Calculated properties

[PBE+D3(BJ)] ordered SnS1.25Se0.75 (Pm), Pm-ordered, unlike-pair fraction 46%: energy relative to the Pm order with 50% unlike pairs = 0.743 meV/atom
[PBE+D3] Al4AsPSb2 (Pm): longitudinal speed of sound in a polycrystal = 5.471 km/s, transverse speed of sound in a polycrystal = 3.136 km/s, elastic Debye temperature = 352.3 K
[DFT-PBE] Sb2AsPO10 (C2), uniaxial strain ε = -1.5% along [001]: hole mass (harmonic mean over directions) = 2.284 m_e, energy relative to the unstrained cell = 2.352 meV/atom, uniaxial stress, positive in tension = -3.372 GPa
[DFT-PBEsol] Li2TaNbO6 (P4/m), under 6 GPa pressure: change in volume = -3.533 %
[DFT-PBEsol] Pb6TeS2Se3 (Cm): formation energy = -0.51 eV/atom
[DFT-PBE] sodium molybdate (Fd-3m), (111) biaxial strain, ε = +1.5%: calculated smallest direct gap = 4.322 eV [experimental value: unstrained Na2MoO4 (Fd-3m): optical gap = 4.57 eV (absorption edge from [F(R)hv]^2 plot, UV-Vis diffuse reflectance)]
[PBE0@PBE] InTe, sheet, on the lattice of InSe: electron affinity = 3.21 eV
[DFT-PBEsol] Cs3Bi7Se12 (Cm), uniaxial strain ε = +2% along [100]: electron effective mass = 0.21 m_e
[DFT (LDA)] tin (I4/mmm): bulk modulus = 42 GPa [experimental value: Sn (β (white tin), I41/amd): bulk modulus = 54.18 GPa]
[DFT-r2SCAN] Sr2TiHfO6 (P4mm) (remark: doubtful: it includes the strain energy of another functional's geometry): formation energy = -3.59 eV/atom
[HSE06@PBE] ordered In0.625Ga0.375P (C2): calculated band gap = 0.58 eV
[DFT-PBE] zirconia (P4_2/nmc), (001) biaxial strain, ε = -2%: lattice constant a = 3.550 Å, lattice constant c = 5.332 Å, density = 6.089 g/cm³, mean distance to the nearest neighbour = 2.060 Å, shortest distance from Zr to its first shell of neighbours = 2.060 Å, longest distance from Zr to its first shell of neighbours = 2.060 Å [experimental value: unstrained ZrO2 (tetragonal, P42/nmc): a = 5.11 Å (face-centred fluorite-type cell), density = 6.1 g/cm³]
[DFT-PBE] Co6ZnGeC2 (P4/mmm), -1.6% biaxial strain in the (001) plane: calculated band gap = 0.00 eV
[DFT-PBEsol] Mn2Co2N (Cmmm), uniaxial strain ε = +0.5% along [100]: calculated band gap = 0.00 eV
[DFT-r2SCAN] ZrSSe, two-dimensional (2D) nanosheet: mean distance to the nearest neighbour = 2.595 Å, height between the outermost atoms = 3.361 Å, lattice constant a = 7.285 Å, lattice constant b = 12.62 Å, mean distance from the Zr site to its 6 nearest neighbours = 2.655 Å
[DFT-PBEsol] CoPdNi2 (C2/m): magnetic moment = 0.85 μB/atom